Calculated properties

Formula; Space group; Functional; Sizes of the largest moments within atomic spheres (Zn) [μB]
Ba5ZnI4 (barium zinc iodide); I4/m, No. 87; HSE06 hybrid DFT; 0.18